[rev-vdW-DF2] amorphous SiO2 with 4.1 OH per nm², band of the O-H stretch of hydrogen-bonded OH bonded to Si (one mode per cell) at the reacting site after the step O-H* + O-HfBr3* → (O)2HfBr2* + HBr (earlier: HfBr4 binds at O-H and loses Br as HBr), 1.5 nm² cell (remark: one small patch, and a learned potential made the glass; the product may have lower forms): avg. bond length (stretching bonds) = 0.985 Å
[GGA-PBEsol] hydroxylated m-HfO2(-111) with 2.3 terminal and 2.3 bridging OH groups per nm², band of the Hf-O stretch of OH bonded to Ga and Hf (mixed with the Ga-O stretch of OH bonded to Ga and Hf; one mode per cell) at the reacting site after the step O-H* + GaEt3 → O-GaEt2* + C2H6, 1.3 nm² surface cell (remark: the product may have lower forms): avg. bond length (stretching bonds) = 2.124 Å
[r2SCAN+rVV10] bare Mo(110), band of the symmetric Mo-N stretch of NH2 bonded to two Mo (one mode per cell) at the reacting site before the step NH2* → NH* + H* (earlier: NH2 is adsorbed alone), 1.1 nm² cell: avg. bond length (stretching bonds) = 2.173 Å, Cartesian interatomic force constant along the bond = 7.3 eV/Å²
[r2SCAN+rVV10] clean Ru(0001) surface, band of the antisymmetric N-C stretch of CH3 bonded to N (mixed with the rock of CH3 bonded to N; one mode per cell) at the reacting site after the step SiMe3* → SiMe2* + Me* (earlier: SiMe3(NMe2) dissociates at its bond to NMe2), 1.0 nm² surface cell (remark: the product may have lower forms): avg. bond length (stretching bonds) = 1.462 Å, Cartesian interatomic force constant along the bond = 18.4 eV/Å², contribution of the assigned motion to the band = 59 %